[r2SCANh] Cd1 K2 O6 Te2 (space group R-3m, rhombohedral): computed band gap = 4.77 eV
[r2SCAN meta-GGA] KYO2 (space group Fd-3m): computed band gap = 3.94 eV
[HSE06 hybrid DFT] NaHSe (space group R3m): computed band gap = 3.60 eV
[HSE06 hybrid DFT] Cs2NaSbF6 (space group R3m): computed band gap = 4.39 eV
[HSE06 hybrid DFT] Ba1 O6 Sr1 Ti2 (space group Cm, monoclinic): computed band gap = 3.84 eV [measured: Ba0.5Sr0.5TiO3 (alloy, Pm-3m): optical gap 3.2 eV (film, spin-coated at 8000 rpm on Si(100), annealed 850 C, reflectance Tauc plot)]
[r2SCAN+rVV10] CdInGaTe4 (space group I-4): computed band gap = 0.95 eV
[r2SCAN meta-GGA] TaNbS (space group P4/nmm): computed band gap = 0.00 eV
[HSE06 hybrid DFT] NiHfS2 (space group P3m1): computed band gap = 0.65 eV